DFT results

Task: estimate the MACE-MPA-0 (machine-learned potential) result for RhPtNiAl$_3$ (space group P3m1, #156) ((0001) biaxial strain, ε = -1.5%).
Answer: ΔE vs. the undeformed cell 6.240 meV per atom and mean in-plane stress (negative in compression) -5.007 GPa